the reaction CH3C(O)CC(CH3)O* + O* → CH3C(O)CC(CH2)O* + OH* on Mo(110); harmonic transition-state theory on RPBE//rev-vdW-DF2; log10 of the forward reaction rate per site in s⁻¹ at unit coverages and 200 °C: -4.4; log10 of the forward reaction rate per site in s⁻¹ at unit coverages and 300 °C: -1.6; log10 of the forward reaction rate per site in s⁻¹ at unit coverages and 400 °C: 0.4; base-10 logarithm of the per-site reverse rate constant in s⁻¹ at 300 °C and unit coverages: 8.5
loss of one H atom from adsorbed CCHCHCHCHC to the Ru(10-11) surface, leaving CCHCHCCHC* and H*; harmonic transition-state theory on optB88-vdW//rev-vdW-DF2 (remark: the same calculation in rev-vdW-DF2 missed its lab check on barriers); lg(k_fwd/s⁻¹) at 200 °C: 11.1; lg(k_fwd/s⁻¹) at 300 °C: 11.5; lg(k_fwd/s⁻¹) at 400 °C: 11.8; base-10 logarithm of the per-site reverse rate constant in s⁻¹ at 300 °C and unit coverages: 6.8